{"compound": "rhombohedral Al₃In₂N₅", "space_group": "R3m, no. 160", "system": "(0001)-plane biaxial strain: +1%", "method": "r²SCAN", "strain component in the direction normal to (0001) [%]": -0.457}
{"compound": "trigonal PbKCsF₆", "space_group": "P3m1, no. 156", "system": "(0001)-plane biaxial strain: -2%", "method": "r²SCAN", "strain component in the direction normal to (0001) [%]": 2.151}